Formula & Space group & Theory & K$_{0}$ [GPa] \\
\hline
magnesium lutetium nitride MgLu$_{2}$N & P6$_{3}$/mmc, No. 194 & PBEsol & 74 \\
HgI$_{2}$Br & P1, No. 1 & PET-MAD-S 1.6+D3(BJ) (machine-learned potential) & 10 \\